First-principles data

Calculations on randomly distributed substitutional F on Al sites in aluminium (Al) in Fm-3m, No. 225 (N_defects/N_sites = 5.8/100) with LDA on PBEsol geometries (remark: many defects may have changed form on relaxing) yield a density of states at the Fermi level of 0.38 states/(eV atom).

With PBEsol on rescaled r2SCAN geometries, we obtain for a freestanding 1.07-nm-thick (100)-oriented thin film of copper (Cu) in Fm-3m, No. 225 (6 layers of atoms, upper face decorated with ordered chlorine adatoms at an areal density of 7.8 nm⁻²) a Fermi-level DOS normalized per conductor atom of 0.239 states/(eV atom).

With DFT-r2SCAN, we obtain for a freestanding 0.35-nm-thick (111)-oriented thin film of purple gold (AuAl2) in Fm-3m, No. 225 (3 atomic planes, both surfaces ending in Al 0.87 Å above the adjacent Au plane as cut) a density of states at the Fermi level of 0.383 states/(eV atom).

With r2SCAN on PBEsol geometries, we obtain for oxygen atoms inserted at random interstitial positions in trimolybdenum silicide (Mo3Si) in Pm-3n, No. 223 (N_defects/N_sites = 3.1/100) (remark: the interstitials may not be on their most stable site) a density of states at the Fermi level of 0.45 states/(eV atom).

With r2SCAN on PBEsol geometries, we obtain for randomly distributed substitutional In on Ir sites in iridium (Ir) in Fm-3m, No. 225 (N_defects/N_sites = 2.9/100) a density of states at the Fermi level of 0.85 states/(eV atom).

With RPBE on rescaled r2SCAN geometries, we obtain for a free-standing [100] NW (diameter 2.44 nm) of Ir-Al compound IrAl in Pm-3m, No. 221 (Al52Ir52 per period, 104 atoms in total) a density of states at the Fermi level of 0.259 states/(eV atom).

With DFT-r2SCAN, we obtain for a free-standing 3.03 nm thick (10-10) film of WC in P-6m2 (24 atomic layers, unlike faces with the top one C-terminated) (remark: magnetic here, unlike the bulk, perhaps spuriously; functionals differ widely on its moments; another spin state competes) a density of states at the Fermi level of 0.200 states/(eV atom).

Calculations on a free-standing [111] NW (diameter 0.43 nm) of hafnium mononitride (HfN) in Fm-3m, No. 225 (Hf5N5 per period, 10 atoms in total) with DFT-r2SCAN (remark: magnetic here, unlike the bulk, perhaps spuriously; not relaxed again in its lowest spin state; another spin state competes; a lower magnetic state may have been missed) yield a smeared DOS at E_F (Fermi level inside the gap) of 0.0001 states/(eV atom).

Calculations on a freestanding 1.13-nm-thick (112)-oriented thin film of niobium monoarsenide (NbAs) in I41md, No. 109 (10 atomic planes, different top and bottom terminations (top: Nb), ordered array of 3.2 H adatoms per nm² on the upper surface) with RPBE on rescaled r2SCAN geometries (remark: functionals differ widely on its moments; a lower magnetic state may have been missed) yield a Fermi-level DOS normalized per conductor atom of 0.696 states/(eV atom).

Calculations on a free-standing [001] NW (diameter 0.63 nm) of diplatinum silicide (Pt2Si) in I4/mmm, No. 139 (Pt8Si4 per period, 12 atoms in total) with RPBE on rescaled r2SCAN geometries yield a density of states at the Fermi level of 0.754 states/(eV atom).

Calculations on randomly distributed substitutional In on Ta sites in tantalum metal (Ta) in Im-3m, No. 229 (N_defects/N_sites = 12.0/100) with DFT-PBEsol yield a density of states at the Fermi level of 0.97 states/(eV atom).

With r2SCAN on PBEsol geometries, we obtain for randomly distributed substitutional Cl on Si sites in nickel disilicide (NiSi2) in Fm-3m, No. 225 (12.1 defects per 100 lattice sites, i.e. 18% of the Si sublattice) (remark: the lattice partly rebuilt itself on relaxing; a cell changed shape, which a film might not allow) a density of states at the Fermi level of 0.28 states/(eV atom).

With DFT-PBEsol, we obtain for boron atoms inserted at random interstitial positions in cobalt metal (Co) in P63/mmc, No. 194 (6.2 for every 100 sites of the host lattice, starting from ferromagnetic order) (remark: many defects may have changed form on relaxing; not fully relaxed) a density of states at the Fermi level of 0.87 states/(eV atom).

Calculations on randomly distributed substitutional Cl on Ni sites in nickel monoaluminide (NiAl) in Pm-3m, No. 221 (6.1 defects per 100 lattice sites, i.e. 12% of the Ni sublattice) with LDA on PBEsol geometries (remark: many defects may have changed form on relaxing) yield a density of states at the Fermi level of 0.34 states/(eV atom).

Calculations on V randomly substituted for Ni in nickel monosilicide (NiSi) in Pnma, No. 62 (6% of Ni sites or 3.1 defects per 100 total sites, initial magnetic moments parallel) with r2SCAN on PBEsol geometries (remark: this functional tends to overestimate metals' moments) yield a density of states at the Fermi level of 0.30 states/(eV atom).

With DFT-PBEsol, we obtain for amorphous Ru45W30N25 (melt-quenched) (remark: a learned potential made the glass) a N(E_F) of 0.65 states/(eV atom).

With r2SCAN on PBEsol geometries, we obtain for randomly placed Al atoms on Si sites in TiSi2 in Fddd (2.9 per 100 lattice sites, or 4% of the Si sites) a density of states at the Fermi level of 0.38 states/(eV atom).

Calculations on a free-standing [110] NW (diameter 0.48 nm) of osmium monosilicide (OsSi) in Pm-3m, No. 221 (Os3Si3 per period, 6 atoms in total) with DFT-r2SCAN (remark: partly reconstructed from the ideal cut; another spin state competes) yield a smeared DOS at E_F (Fermi level inside the gap) of 0.179 states/(eV atom).

With DFT-r2SCAN, we obtain for a freestanding 1.09-nm-thick (112)-oriented thin film of niobium monophosphide (NbP) in I41md, No. 109 (10 atomic planes, different top and bottom terminations (top: Nb), ordered array of 3.4 O adatoms per nm² on the upper surface) a Fermi-level DOS normalized per conductor atom of 0.430 states/(eV atom).

Calculations on structurally amorphous Ru45Mo30N25 (amorphized by a melt-quench cycle) with r2SCAN on PBEsol geometries (remark: a learned potential made the glass) yield a N(E_F) of 0.65 states/(eV atom).

Calculations on a free-standing 0.69 nm thick (010) film of PdSi in Pnma (4 atomic layers) with RPBE on rescaled r2SCAN geometries yield a density of states at the Fermi level of 0.319 states/(eV atom).

With DFT-PBEsol, we obtain for randomly placed Rh atoms on Al sites in Al3Sc in Pm-3m (12.0 per 100 lattice sites, or 16% of the Al sites) a density of states at the Fermi level of 0.45 states/(eV atom).

Calculations on a freestanding 2-nm-thick (101)-oriented thin film of zirconium trialuminide (Al3Zr) in I4/mmm, No. 139 (D0_23 structure, 41-layer slab, both surfaces Al-terminated, cut plane 0.49 Å above the next Al layer) with DFT-r2SCAN yield a density of states at the Fermi level of 0.424 states/(eV atom).

With PBEsol on rescaled r2SCAN geometries, we obtain for a free-standing [10-10] NW (diameter 0.64 nm) of Pd-Al compound Pd2Al3 in P-3m1, No. 164 (Al9Pd6 per period, 15 atoms in total) (remark: partly reconstructed from the ideal cut) a density of states at the Fermi level of 0.492 states/(eV atom).